First-principles data

- K3Dy2ErO6 (space group C2/m): r2SCAN shifted to the HSE06 gap refractive index extrapolated to infinite wavelength 1.80, high-frequency dielectric constant 3.26, index of refraction at 589 nm 1.83, zero-frequency electronic birefringence Δn(0) 0.071, birefringence at 589 nm 0.076, V$_d$ 43